Calculated properties

Crystal, Symmetry, System, Theory, Result
VSSe, P3m1, "sheet, 3 layers", GGA-PBEsol, DOS within ~0.2 eV of EF 0.794 states/eV per atom
Nb2MoSi6, C222, "(001) surface, 19.6 Å film", r²SCAN, DOS within ~0.2 eV of EF 0.447 states/eV per atom
CuSe, F-43m, "(110) slab, d_slab = 7.6 Å", GGA-PBEsol, DOS within ~0.2 eV of EF 0.847 states/eV per atom
FeB, Pnma, "(001) surface, 7.9 Å film", GGA-PBE, DOS within ~0.2 eV of EF 0.633 states/eV per atom; spin polarization P close to the Fermi level -41.49 %; largest single-site spin moment (m_max) 1.840 Bohr magnetons